Simulation summary

Compound & Case & Method & Remark & Result \\
\hline
regular Si–N bond near the Si3N4/Al0.25Ga0.75N interface on the polar faces & 1.1 Å into the amorphous Si3N4 from interface 2, the N face, (000-1), of Al0.25Ga0.75N against Si3N4, total charge 0, reaction: among the atoms of Si-N + a free H atom, a step that forms N-H & RPBE & one path at one site in one model; an end point may not be fully relaxed; the start is hardly a minimum; not checked against measurements & initial-state total energy relative to the neutral site and atomic H in vacuum -0.06 eV \\
near-interface O vacancy in polar-face SiO2/4H-SiC interface model 4 & 5.1 Å into the amorphous SiO2 from interface 1, the Si face, (0001), of 4H-SiC against SiO2, total charge 0, reaction: Si-Si + a free H atom → Si• + H-Si, or a bridge of H & HISS & one path at one site in one model; not checked against measurements & initial-state total energy relative to the neutral site and atomic H in vacuum 0.06 eV; saddle-point energy relative to the neutral site and a free H atom 0.12 eV; relative energy of the final state, neutral site plus free H atom as reference -2.41 eV \\